Calculated properties

The etch reaction ScF3(s) + 2 Hacnac(g) → ScF(acnac)2(g) + 2 HF(g) (acnac = 4-iminopent-2-en-2-olate) of bulk ScF3 (Pm-3m) was studied in RPBE//r2SCAN+rVV10 (remark: only r2SCAN+rVV10 has a lab check's verdict), where its overall energy of reaction per atom etched equals 2.37 eV. The reaction Ni* + 2 F* + 2 HI(g) → Ni vacancy + NiI2(g) + 2 HF(g) at a top Ni atom (originally bonded to 5 F) on NiF2 (110) (surface unit cell of 1.20 nm²) was studied in rev-vdW-DF2//r2SCAN+rVV10 (remark: r2SCAN+rVV10 missed its lab check on which materials etch; its electronic state is in doubt), where its overall energy of reaction per atom etched equals 2.40 eV. The etch reaction SnF4(s) + 2 THF(g) → SnF4(THF)2(g) of bulk SnF4 (I4/mmm) was studied in ωB97M-V//r2SCAN+rVV10 (remark: only r2SCAN+rVV10 has a lab check's verdict), where its overall energy of reaction per atom etched equals -0.18 eV. The reaction Ga* + 3 F* + 3 C2H6(g) → Ga vacancy + Ga(C2H5)3(g) + 3 HF(g) at a top Ga atom (originally bonded to 6 F) on GaF3(01-12) at its sixfold site (2.01 nm² cell) was studied in r2SCAN+rVV10 (remark: this method missed its lab check on which materials etch), where its overall energy of reaction per atom etched equals 7.87 eV. Within ωB97M-V//r2SCAN+rVV10, the reaction In* + 3 F* + 2 Hdmae(g) → In vacancy + InF(dmae)2(g) + 2 HF(g) (dmae = 2-dimethylaminoethoxide) at a top In atom (originally bonded to 6 F) on InF3 (01-12) (surface unit cell of 1.17 nm²) (remark: r2SCAN+rVV10 missed its lab check on which materials etch) is found to have an overall energy of reaction per atom etched of 3.54 eV. Within RPBE//r2SCAN+rVV10, the reaction Zr* + 4 F* + 2 SiH4(g) → Zr vacancy + ZrH2F2(g) + 2 SiH3F(g) at a top Zr atom (originally bonded to 6 F) on β-ZrF4(-111) (1.80 nm² cell) (remark: r2SCAN+rVV10 missed its lab check on which materials etch) is found to have an overall energy of reaction per atom etched of 2.92 eV. The reaction Zr* + 4 F* + 4 Hacac(g) → Zr vacancy + Zr(acac)4(g) + 4 HF(g) at a top Zr atom (originally bonded to 6 F) on amorphous ZrF4 (surface unit cell of 1.39 nm²) was studied in RPBE//r2SCAN+rVV10 (remark: r2SCAN+rVV10 missed its lab check on which materials etch; one site of one small amorphous model), where its overall energy of reaction per atom etched equals 3.31 eV. Within rev-vdW-DF2//r2SCAN+rVV10, the reaction Hf* + 4 F* + 2 NH3(g) → Hf vacancy + HfF4(NH3)2(g) at a top Hf atom (originally bonded to 6 F; already out on the surface, 6.3 Å from its lattice site) on HfO2(-111) (monoclinic, fluorinated surface, 18.3 F/nm²) (rebuilt surface structure, A_cell = 1.31 nm²) (remark: not checked against measurements; the surface has many rebuilt forms, and lower ones may exist; the surface is metastable, as it has a lower form) is found to have an overall energy of reaction per atom etched of 0.24 eV.